| crystal | case | functional | remark | result |
|---|---|---|---|---|
| wurtzite CdS (P63mc) with Al on 2.78% of the Cd sites (5.5×10²⁰ cm⁻³) | periodic array of neutral dopants, at the undoped r2SCAN+rVV10 lattice, no spin-orbit coupling | r2SCAN meta-GGA | not checked against measurements | VBM shift upon doping, with host-core alignment -0.040 eV; spectral weight retained by the valence band edge 91 %; fraction of the valence band edge state on aluminum 0.1 %; host-core-aligned shift of the conduction band minimum (CBM) with doping -0.060 eV; Bloch spectral weight of the CB edge 99 %; Al contribution to the conduction band minimum 1.1 % |
| 3C-SiC:Pb (F-43m, [Pb] = 1.5×10²¹ cm⁻³, 3.12% of Si sites) | neutral dopants on a regular lattice, r2SCAN cell of the dopant-free crystal, SOC off | r2SCAN meta-GGA | not checked against measurements | VBM shift upon doping, with host-core alignment 0.053 eV; spectral weight retained by the valence band edge 86 %; fraction of the valence band edge state on lead 4.5 %; host-core-aligned shift of the conduction band minimum (CBM) with doping 0.065 eV; Bloch spectral weight of the CB edge 96 %; Pb contribution to the conduction band minimum 3.2 % |
| boron-doped P6₃mc ZnO with 1.39% substitution on the zinc sublattice (5.9×10²⁰ dopant atoms/cm³) | neutral dopants on a regular lattice, r2SCAN cell of the dopant-free crystal, SOC off | r2SCAN meta-GGA | not checked against measurements | VBM shift upon doping, with host-core alignment -0.030 eV; spectral weight retained by the valence band edge 93 %; fraction of the valence band edge state on boron 0.0 %; host-core-aligned shift of the conduction band minimum (CBM) with doping -0.047 eV; Bloch spectral weight of the CB edge 98 %; B contribution to the conduction band minimum 0.4 % |
| diamond (Fd-3m) with Sb on 0.781% of the C sites (1.4×10²¹ cm⁻³) | periodic array of neutral dopants, at the undoped r2SCAN lattice, no spin-orbit coupling | TASK on r2SCAN geometries | not checked against measurements | VBM shift upon doping, with host-core alignment 0.070 eV; spectral weight retained by the valence band edge 94 %; fraction of the valence band edge state on antimony 4.0 %; host-core-aligned shift of the conduction band minimum (CBM) with doping -0.108 eV; Bloch spectral weight of the CB edge 96 %; Sb contribution to the conduction band minimum 6.8 % |
| Si_Ti-doped TiO<sub>2</sub> anatase (I41/amd) at 1.56% Ti-site occupancy (4.6×10^20 cm^-3) | neutral dopants on a regular lattice, r2SCAN cell of the dopant-free crystal, SOC off | LAK on r2SCAN geometries | not checked against measurements | VBM shift upon doping, with host-core alignment 0.013 eV; spectral weight retained by the valence band edge 98 %; fraction of the valence band edge state on silicon 0.0 %; host-core-aligned shift of the conduction band minimum (CBM) with doping 0.019 eV; Bloch spectral weight of the CB edge 98 %; Si contribution to the conduction band minimum 0.0 % |
| crystalline InGaZnO<sub>4</sub> (R3m) at a substitutional B doping level of 1.4×10²¹/cm³ (In-site fraction 11.1%) | crystalline, separate Ga and Zn layers, periodic dopants (q = 0, site sym. m), undoped r2SCAN cell, w/o SOC | TASK on r2SCAN geometries | not checked against measurements; another form is close in energy, and other methods may prefer it | VBM shift upon doping, with host-core alignment 0.039 eV; spectral weight retained by the valence band edge 97 %; fraction of the valence band edge state on boron 0.0 %; host-core-aligned shift of the conduction band minimum (CBM) with doping -0.011 eV; Bloch spectral weight of the CB edge 94 %; B contribution to the conduction band minimum 0.7 % |
| ZnTe (F-43m) with Cu on 6.25% of the Zn sites (1.1×10²¹ cm⁻³) | periodic array of neutral dopants, at the undoped r2SCAN+rVV10 lattice, no spin-orbit coupling | TASK on r2SCAN geometries | not checked against measurements | VBM shift upon doping, with host-core alignment 0.252 eV; spectral weight retained by the valence band edge 85 %; fraction of the valence band edge state on copper 16 %; host-core-aligned shift of the conduction band minimum (CBM) with doping 0.092 eV; Bloch spectral weight of the CB edge 98 %; Cu contribution to the conduction band minimum 1.3 % |
| crystalline InGaZnO<sub>4</sub> (R3m) at a substitutional Pb doping level of 3.1×10²¹/cm³ (Zn-site fraction 25%) | crystalline, separate Ga and Zn layers, periodic dopants (q = 0, site sym. m), undoped r2SCAN cell, w/o SOC | TASK on r2SCAN geometries | not checked against measurements; the host is distorted throughout the cell | VBM shift upon doping, with host-core alignment -0.318 eV; spectral weight retained by the valence band edge 80 %; fraction of the valence band edge state on lead 1.0 % |
| AlAs (F-43m) with C on 1.56% of the Al sites (3.4×10²⁰ cm⁻³) | periodic array of neutral dopants, at the undoped r2SCAN lattice, no spin-orbit coupling | LAK on r2SCAN geometries | not checked against measurements | VBM shift upon doping, with host-core alignment 0.011 eV; spectral weight retained by the valence band edge 99 %; fraction of the valence band edge state on carbon 0.3 %; difference in valence band edge energy between spin channels (minority minus majority) 0.008 eV; host-core-aligned shift of the conduction band minimum (CBM) with doping -0.016 eV; Bloch spectral weight of the CB edge 93 % |
| c-SrTiO<sub>3</sub>:Nb (Pm-3m) with Nb_Ti on 12.5% of Ti sites, 2.1×10²¹ cm⁻³ | neutral dopants on a regular lattice, r2SCAN cell of the dopant-free crystal, SOC off | LAK on r2SCAN geometries | not checked against measurements; forms that distort the whole host were lower | VBM shift upon doping, with host-core alignment -0.166 eV; spectral weight retained by the valence band edge 99 %; fraction of the valence band edge state on niobium 0.0 %; host-core-aligned shift of the conduction band minimum (CBM) with doping -0.024 eV; Bloch spectral weight of the CB edge 87 %; Nb contribution to the conduction band minimum 19 % |
| P-4m2 GaAlAs<sub>2</sub> doped with 1.4×10²¹ cm⁻³ C (12.5% of the Al sites) | ordered alloy, periodically repeated neutral dopants, lattice constants fixed at the undoped r2SCAN values, no SOC | r2SCAN meta-GGA | not checked against measurements | VBM shift upon doping, with host-core alignment 0.012 eV; spectral weight retained by the valence band edge 95 %; fraction of the valence band edge state on carbon 1.2 %; difference in valence band edge energy between spin channels (minority minus majority) 0.011 eV; host-core-aligned shift of the conduction band minimum (CBM) with doping -0.095 eV; Bloch spectral weight of the CB edge 91 % |
| AlAs (F-43m) with 6.25% of the As atoms replaced by Si (1.4×10²¹ cm⁻³) | neutral dopants on a regular lattice, r2SCAN cell of the dopant-free crystal, SOC off | HSE06 on r2SCAN geometries | not checked against measurements | VBM shift upon doping, with host-core alignment 0.252 eV; spectral weight retained by the valence band edge 87 %; fraction of the valence band edge state on silicon 12 %; host-core-aligned shift of the conduction band minimum (CBM) with doping 0.054 eV; Bloch spectral weight of the CB edge 99 %; Si contribution to the conduction band minimum 2.0 % |
| F-43m CdTe containing 2.3×10²⁰ cm⁻³ of P_Te defects (1.56% of Te sites) | neutral dopants in a periodic supercell, lattice constants fixed at the undoped r2SCAN+rVV10 values, without SOC | TASK on r2SCAN geometries | not checked against measurements | VBM shift upon doping, with host-core alignment 0.038 eV; spectral weight retained by the valence band edge 95 %; fraction of the valence band edge state on phosphorus 3.2 %; host-core-aligned shift of the conduction band minimum (CBM) with doping 0.013 eV; Bloch spectral weight of the CB edge 100 %; P contribution to the conduction band minimum 0.7 % |
| F-43m AlSb containing 5.4×10²⁰ cm⁻³ of C_Sb defects (3.12% of Sb sites) | neutral dopants in a periodic supercell, lattice constants fixed at the undoped r2SCAN+rVV10 values, without SOC | HSE06 on r2SCAN geometries | not checked against measurements | VBM shift upon doping, with host-core alignment 0.073 eV; spectral weight retained by the valence band edge 95 %; fraction of the valence band edge state on carbon 0.8 %; host-core-aligned shift of the conduction band minimum (CBM) with doping -0.004 eV; Bloch spectral weight of the CB edge 59 %; C contribution to the conduction band minimum 4.8 % |
| F-43m GaP containing 7.7×10²⁰ cm⁻³ of Si_Ga defects (3.12% of Ga sites) | neutral dopants on a regular lattice, r2SCAN cell of the dopant-free crystal, SOC off | r2SCAN meta-GGA | not checked against measurements | VBM shift upon doping, with host-core alignment -0.056 eV; spectral weight retained by the valence band edge 98 %; fraction of the valence band edge state on silicon 0.3 %; host-core-aligned shift of the conduction band minimum (CBM) with doping -0.109 eV; Bloch spectral weight of the CB edge 89 %; Si contribution to the conduction band minimum 4.7 % |
| InP (F-43m) with Sc on 6.25% of the In sites (1.2×10²¹ cm⁻³) | periodic array of neutral dopants, at the undoped r2SCAN+rVV10 lattice, no spin-orbit coupling | LAK on r2SCAN geometries | not checked against measurements | VBM shift upon doping, with host-core alignment -0.131 eV; spectral weight retained by the valence band edge 91 %; fraction of the valence band edge state on scandium 4.7 %; host-core-aligned shift of the conduction band minimum (CBM) with doping 0.136 eV; Bloch spectral weight of the CB edge 94 %; Sc contribution to the conduction band minimum 0.6 % |
| BAs (F-43m) with Te on 3.12% of the As sites (1.1×10²¹ cm⁻³) | periodic array of neutral dopants, at the undoped r2SCAN lattice, no spin-orbit coupling | LAK on r2SCAN geometries | not checked against measurements | VBM shift upon doping, with host-core alignment -0.054 eV; spectral weight retained by the valence band edge 100 %; fraction of the valence band edge state on tellurium 2.0 %; host-core-aligned shift of the conduction band minimum (CBM) with doping -0.102 eV; Bloch spectral weight of the CB edge 99 %; Te contribution to the conduction band minimum 7.3 % |
| F-43m InAs containing 5.6×10²⁰ cm⁻³ of Y_In defects (3.12% of In sites) | neutral dopants in a periodic supercell, lattice constants fixed at the undoped r2SCAN+rVV10 values, without SOC | TASK on r2SCAN geometries | not checked against measurements | VBM shift upon doping, with host-core alignment -0.065 eV; spectral weight retained by the valence band edge 97 %; fraction of the valence band edge state on yttrium 2.0 %; host-core-aligned shift of the conduction band minimum (CBM) with doping 0.093 eV; Bloch spectral weight of the CB edge 93 %; Y contribution to the conduction band minimum 0.4 % |
| ZnO (P63mc) with Mo on 1.39% of the Zn sites (5.9×10²⁰ cm⁻³) | periodic array of neutral dopants, at the undoped r2SCAN lattice, site symmetry 3m, no spin-orbit coupling | LAK on r2SCAN geometries | not checked against measurements | VBM shift upon doping, with host-core alignment -0.010 eV; spectral weight retained by the valence band edge 90 %; fraction of the valence band edge state on molybdenum 0.1 %; difference in valence band edge energy between spin channels (minority minus majority) 0.002 eV; host-core-aligned shift of the conduction band minimum (CBM) with doping -0.018 eV; Bloch spectral weight of the CB edge 98 % |
| hexagonal InN (P63mc) with Se substituting for 6.25% of the N atoms (2.0×10²¹ cm⁻³) | neutral dopants on a regular lattice, r2SCAN cell of the dopant-free crystal, SOC off | TASK on r2SCAN geometries | not checked against measurements | VBM shift upon doping, with host-core alignment -0.061 eV; spectral weight retained by the valence band edge 93 %; fraction of the valence band edge state on selenium 3.0 %; host-core-aligned shift of the conduction band minimum (CBM) with doping -0.113 eV; Bloch spectral weight of the CB edge 93 %; Se contribution to the conduction band minimum 1.4 % |
| cubic SrTiO<sub>3</sub> (Pm-3m) doped with Mo on 3.7% of the Ti sites (6.2×10²⁰ cm⁻³) | periodic array of neutral dopants, at the undoped r2SCAN lattice, site symmetry 4/mmm, no spin-orbit coupling | TASK on r2SCAN geometries | not checked against measurements; another form is close in energy, and other methods may prefer it | VBM shift upon doping, with host-core alignment -0.030 eV; spectral weight retained by the valence band edge 100 %; fraction of the valence band edge state on molybdenum 0.0 %; difference in valence band edge energy between spin channels (minority minus majority) -0.002 eV |
| AlP (F-43m) with C on 1.56% of the P sites (3.8×10²⁰ cm⁻³) | periodic array of neutral dopants, at the undoped r2SCAN lattice, no spin-orbit coupling | r2SCAN meta-GGA | not checked against measurements | VBM shift upon doping, with host-core alignment 0.042 eV; spectral weight retained by the valence band edge 99 %; fraction of the valence band edge state on carbon 1.5 %; host-core-aligned shift of the conduction band minimum (CBM) with doping 0.033 eV; Bloch spectral weight of the CB edge 100 %; C contribution to the conduction band minimum 0.3 % |
| F-43m AlAs containing 3.4×10²⁰ cm⁻³ of C_As defects (1.56% of As sites) | neutral dopants on a regular lattice, r2SCAN cell of the dopant-free crystal, SOC off | LAK on r2SCAN geometries | not checked against measurements | VBM shift upon doping, with host-core alignment 0.037 eV; spectral weight retained by the valence band edge 99 %; fraction of the valence band edge state on carbon 1.0 %; host-core-aligned shift of the conduction band minimum (CBM) with doping 0.021 eV; Bloch spectral weight of the CB edge 99 %; C contribution to the conduction band minimum 0.4 % |
| P63mc 4H-SiC with 1.56% substitution of Si by O (7.6×10²⁰ cm⁻³) | q = 0 dopants repeated periodically, hexagonal site bonded to 4 C, r2SCAN lattice constants of the undoped host, Cₛ site symmetry, spin-orbit omitted | r2SCAN meta-GGA | not checked against measurements; another form is close in energy, and other methods may prefer it | VBM shift upon doping, with host-core alignment 0.041 eV; spectral weight retained by the valence band edge 86 %; fraction of the valence band edge state on oxygen 4.7 %; difference in valence band edge energy between spin channels (minority minus majority) 0.030 eV; host-core-aligned shift of the conduction band minimum (CBM) with doping 0.042 eV; Bloch spectral weight of the CB edge 79 % |